crystal, system, method, remark, "d(O_ads–Al_surf), shortest [angstrom]", height of the precursor Mo atom above the topmost heavy atom of the undisturbed layer [angstrom], adsorbate net charge from Bader analysis [e]
amorphous Al₂O₃ surface with an OH density of 7.2 nm⁻², "Mo(CO)6 adsorbed on a full inhibitor layer of methanesulfonic acid (bound by MeSO3H + OH* → CH3SO3* + H2O; 3.6 per nm²), less one molecule per cell,, cell footprint 1.11 nm²", r2SCAN+rVV10, one patch of a glass that a learned potential made; the slab has a lower form, 2.96, 0.6, -0.03